{"formula": "Li3MgPt4Te4", "sg": "P-43m", "xc": "r2SCAN+rVV10", "net magnetic moment μ [μB/atom]": 0.0}
{"formula": "LaTiSbO6", "sg": "P6322", "xc": "r2SCAN+U", "net magnetic moment μ [μB/atom]": 0.0}
{"formula": "NaInBiSb3", "sg": "Pnma", "xc": "r²SCAN", "net magnetic moment μ [μB/atom]": 0.0}
{"formula": "C15 LaMg2", "sg": "Fd-3m", "xc": "r²SCAN", "net magnetic moment μ [μB/atom]": 0.0}
{"formula": "Li2TiOF4", "sg": "Pnma", "xc": "r2SCAN+rVV10", "net magnetic moment μ [μB/atom]": 0.0}
{"formula": "SrOs3PtSb12", "sg": "R-3", "xc": "r²SCAN", "net magnetic moment μ [μB/atom]": 0.0}
{"formula": "Y2NiS", "sg": "Cmcm", "xc": "r²SCAN", "net magnetic moment μ [μB/atom]": 0.0}
{"formula": "HgGaAsS", "sg": "Pmn21", "xc": "r2SCAN+rVV10", "net magnetic moment μ [μB/atom]": 0.0}
{"formula": "Pt2Au4Ga", "sg": "I4/mmm", "xc": "r²SCAN", "net magnetic moment μ [μB/atom]": 0.0}
{"formula": "Sc3Mg7N2", "sg": "R-3m", "xc": "r²SCAN", "net magnetic moment μ [μB/atom]": 0.0}
{"formula": "TaP", "sg": "I41md", "xc": "r²SCAN", "net magnetic moment μ [μB/atom]": 0.0}
{"formula": "YAl3(BO3)3(OH)3", "sg": "R3", "xc": "r2SCAN+rVV10", "net magnetic moment μ [μB/atom]": 0.0}